| Formula | Case | Theory | Remark | Result |
|---|---|---|---|---|
| a Si dangling bond (backed by three Si) near the interface of HfSiO4 on Si(001) | 0.5 Å into the Si from interface 2, the lower (001) face of Si against HfSiO4, total charge 0, reaction: Si-H → H in one of that atom's back bonds | r²SCAN + harmonic transition-state theory | one path at one site in one model; only H's modes are counted; no tunnelling; the same calculation in HSE06 missed its lab check | kinetic isotope effect on the forward rate, hydrogen over deuterium (at 125 °C) 1.7; kinetic isotope effect on the forward rate, hydrogen over deuterium (at 400 °C) 1.5; kinetic isotope effect on the reverse rate, hydrogen over deuterium (at 125 °C) 1.4; kinetic isotope effect on the reverse rate, hydrogen over deuterium (at 400 °C) 1.4 |
| SiO2/Si(001) (model 3) | Si dangling bond (backed by three Si, a model of the Pb1 centre) near the interface, 1.0 Å into the Si from interface 1, total charge 0, reaction: Si-H → H in one of that atom's back bonds | r²SCAN + harmonic transition-state theory | one path at one site in one model; only H's modes are counted, with one too many at the saddle; no tunnelling; the same calculation in HSE06 missed its lab check | kinetic isotope effect on the forward rate, hydrogen over deuterium (at 125 °C) 1.2; kinetic isotope effect on the forward rate, hydrogen over deuterium (at 400 °C) 1.1 |
| O vacancy near the SiO2/Si0.5Ge0.5(001) interface, with Si0.5Ge0.5 strained to Si | 2.0 Å into the amorphous SiO2 from interface 1, total charge +1, reaction: among the atoms of Si-H-Si, a step that breaks Si-H and forms Si-Si and O-H | r²SCAN + harmonic transition-state theory | one path at one site in one model; a more direct path may be much lower; only H's modes are counted; no tunnelling; not checked against measurements | kinetic isotope effect on the forward rate, hydrogen over deuterium (at 125 °C) 2.0; kinetic isotope effect on the forward rate, hydrogen over deuterium (at 400 °C) 1.6 |
| unsaturated Ga bond with As_2O back-bonds near the interface of Al2O3 on cation-terminated In0.5Ga0.5As(001) | 0.5 Å into the In0.5Ga0.5As from interface 1, the upper cation-terminated (001) face of In0.5Ga0.5As against Al2O3, total charge -1, reaction: Ga-H → H in one of that atom's back bonds | r²SCAN + harmonic transition-state theory | one path at one site in one model; the bonds that change differ from those named; a carrier stays in the bands, so the reacting atoms have another charge; only H's modes are counted, with one too many at the saddle; no tunnelling; not checked against measurements | kinetic isotope effect on the forward rate, hydrogen over deuterium (at 125 °C) 1.5; kinetic isotope effect on the forward rate, hydrogen over deuterium (at 400 °C) 1.2 |